Simulation summary

We ran r2SCAN+rVV10 on monoclinic C₄H₂Cl₂N₂S (P2₁/c) and found that its n(S 3p) per atom summed over filled states is 3.3, its DOS-weighted average of E − E_VBM over occupied S 3p states is -4.17 eV, its n(Cl 3p) per atom summed over filled states is 5.0 and its DOS-weighted average of E − E_VBM over occupied Cl 3p states is -3.60 eV.

We ran DFT-r2SCAN on LaPdZn3 (Cmcm) and found that its n(La 5d) per atom summed over filled states is 2.6, its band center ε_5d − E_F of occupied La states is -2.17 eV, its n(La 4f) per atom summed over filled states is 0.2, its band center ε_4f − E_F of occupied La states is -1.70 eV, its n(Pd 4d) per atom summed over filled states is 9.4 and its band center ε_4d − E_F of occupied Pd states is -3.32 eV.

When tetragonal Sr₅Au₂Bi (I4/mcm) is calculated with DFT-r2SCAN, the n(Au 5d) per atom summed over filled states is 9.8, the band center ε_5d − E_F of occupied Au states is -4.78 eV, the n(Bi 6s) per atom summed over filled states is 1.9, the band center ε_6s − E_F of occupied Bi states is -10.85 eV, the n(Bi 6p) per atom summed over filled states is 4.9 and the band center ε_6p − E_F of occupied Bi states is -2.40 eV.

We ran DFT-r2SCAN on orthorhombic Y₃Au₄Sn₂Si₂ (Immm) and found that its n(Sn 5p) per atom summed over filled states is 3.2, its band center ε_5p − E_F of occupied Sn states is -3.35 eV, its n(Si 3p) per atom summed over filled states is 3.1 and its band center ε_3p − E_F of occupied Si states is -3.71 eV.

When Ca2Ir2InGa3 (Cm) is calculated with DFT-r2SCAN, the n(Ga 4s) per atom summed over filled states is 1.3, the band center ε_4s − E_F of occupied Ga states is -6.48 eV, the n(Ga 4p) per atom summed over filled states is 2.3 and the band center ε_4p − E_F of occupied Ga states is -3.06 eV.

We ran DFT-r2SCAN on monoclinic Sc₃CuSi₃ (C2/m) and found that its n(Sc 3d) per atom summed over filled states is 2.0, its band center ε_3d − E_F of occupied Sc states is -2.01 eV, its n(Cu 3d) per atom summed over filled states is 9.7, its band center ε_3d − E_F of occupied Cu states is -4.10 eV, its n(Si 3p) per atom summed over filled states is 3.3 and its band center ε_3p − E_F of occupied Si states is -3.32 eV.

We ran DFT-r2SCAN on orthorhombic RbAlTiO₄ (Pna2₁) and found that its n(Rb 4p) per atom summed over filled states is 6.0, its DOS-weighted average of E − E_VBM over occupied Rb 4p states is -8.60 eV, its n(Al 3p) per atom summed over filled states is 0.7, its DOS-weighted average of E − E_VBM over occupied Al 3p states is -2.66 eV, its n(Ti 3d) per atom summed over filled states is 2.1 and its DOS-weighted average of E − E_VBM over occupied Ti 3d states is -2.31 eV.

When Rb2NaBr3 (C2/c) is calculated with r2SCAN+rVV10, the n(Rb 4p) per atom summed over filled states is 6.0, the DOS-weighted average of E − E_VBM over occupied Rb 4p states is -8.84 eV, the n(Br 4p) per atom summed over filled states is 5.8 and the DOS-weighted average of E − E_VBM over occupied Br 4p states is -0.61 eV.